Compound	Case	Method	Remark	IR intensity increase ΔI per cell, as one line of the same peak height [km/mol]
Si(100)-(2×1)-H phase with all dimers doubly occupied as H–Si–Si–H	gain peak (mostly the symmetric C-H stretch of CH3 bonded to Al) in the infrared difference spectrum (after less before, reacting groups only, field normal to the surface, 20 cm-1 line width) of the step Si-H* + AlMe3 → Si-AlMe2* + CH4, simulation cell of 1.2 nm²	r2SCAN+rVV10	not checked against measurements; this method's intensities are noisy on Si and Ge, and weak ones by twofold or more; the product may have lower forms	5.4
OH-terminated amorphous SiO2 (4.1 OH nm⁻²)	gain peak (mostly the symmetric C-H stretch of CH3 bonded to O) in the infrared difference spectrum (after less before, reacting groups only, field normal to the surface, 20 cm-1 line width) of the step O-H* + SiPh(OMe)3 → O-SiPh(OMe)2* + MeOH, simulation cell of 1.5 nm²	r2SCAN+rVV10	not checked against measurements; one small patch, and a learned potential made the glass; the product may have lower forms	20
β-Si3N4(0001) surface terminated with 6.0 NH2 and 6.0 NH per nm²	gain peak (mostly the bend of NH bonded to two Si; the lower in wavenumber of 2 such) in the infrared difference spectrum (after less before, reacting groups only, field normal to the surface, 20 cm-1 line width) of the step N-H* + SiMe2(NMe2)2 → N-SiMe(NMe2)2* + CH4, simulation cell of 1.5 nm²	r2SCAN+rVV10	not checked against measurements; the product may have lower forms	79
hydroxylated monoclinic HfO2(-111), with 2.3 terminal OH and 2.3 bridging OH per nm²	gain peak (mostly the O-H stretch of weakly hydrogen-bonded OH bonded to Hf; the lower in wavenumber of 2 such) in the infrared difference spectrum (after less before, reacting groups only, field normal to the surface, 20 cm-1 line width) of the step O-H* + HfI4 → O-HfI3* + HI, 1.3 nm² cell	r2SCAN+rVV10	not checked against measurements; the product may have lower forms	28
Ge(100)-(2×1)-H phase with all dimers doubly occupied as H–Ge–Ge–H	gain peak (mostly the antisymmetric C-H stretch of CH3 bonded to Si) in the infrared difference spectrum (after less before, reacting groups only, field normal to the surface, 20 cm-1 line width) of the step Ge-H* + SiMe3(NMe2) → Ge-SiMe3* + HNMe2, simulation cell of 1.3 nm²	r2SCAN+rVV10	not checked against measurements; this method's intensities are noisy on Si and Ge, and weak ones by twofold or more; the product may have lower forms	13
clean AlN(10-10)	gain peak (mostly the free N-H stretch of weakly hydrogen-bonded NH2 bonded to Al and N) in the infrared difference spectrum (after less before, reacting groups only, field normal to the surface, 20 cm-1 line width) of the step N2H4(g) → N2H3* + H* (at two bonded surface atoms (bare Al and bare N)), 1.2 nm² cell	r2SCAN+rVV10	not checked against measurements; the product may have lower forms	6.1